DFT results

r2SCAN+rVV10 predicts that Li-Ga co-doped wurtzite ZnO with 16.7% Li and 16.7% Ga on the cation sites (no applied stress, one SQS realization with cell contents Zn₃₂Li₈Ga₈O₄₈) has a mean in-plane Born effective charge of O (plane normal to c) of -1.99 e and a mean Born dynamical charge of O along [0001] or [001] (c axis) of -2.05 e.